Calculated properties

Calculations on Rh-on-Rh(211) thermal ALD, MeCpRh(CHD) pulse then O₃ pulse (doses: 10 Pa for 2 s then 100 Pa for 10 s, with 5 s purges, chd: 1,3-cyclohexadiene) with a mean-field microkinetic model on r2SCAN+rVV10//rev-vdW-DF2 (worse than guessing on published processes) (remark: this model missed its lab check; every site acts as a step edge in the model; the precursor already loosens a ligand as it lands; the model has no sink for the precursor's carbon, so any that stays limits growth; crowding rests on a rough rule; saturation is unsure, as dense layers rebuild the surface; the slab's lower magnetic state isn't used) yield a lowest temperature of the ALD window (scanned from 50 to 400 °C) of 200 °C.
Calculations on a thermal ALD process for TiSi₂ with a TiI₄ dose, then a SiH₄ dose, on Si/Ti-terminated C54-TiSi₂(131) (cell axes a < b < c) (doses: 10 Pa for 2 s then 100 Pa for 10 s, with 5 s purges) with a mean-field microkinetic model on optB88-vdW//rev-vdW-DF2 (worse than guessing on published processes) (remark: this model missed its lab check; some by-products' volatility is assumed; saturation is unsure, as dense layers rebuild the surface) yield a lowest temperature of the ALD window (scanned from 50 to 400 °C) of 300 °C and a highest temperature of the ALD window (scanned from 50 to 400 °C) of 400 °C.
Calculations on thermal ALD of Ir on Ir(100) from IrF6, then B2H6 (doses: 10 Pa for 2 s then 100 Pa for 10 s, with 5 s purges) with a mean-field microkinetic model on r2SCAN+rVV10//rev-vdW-DF2 (worse than guessing on published processes) (remark: this model missed its lab check; saturation is unsure, as dense layers rebuild the surface) yield a lowest temperature of the ALD window (scanned from 50 to 400 °C) of 325 °C and a highest temperature of the ALD window (scanned from 50 to 400 °C) of 400 °C.